First-principles data

r2SCAN+rVV10 run on Ac3PbC [Pm-3m] finished: atomic volume = 32.4 Å³/atom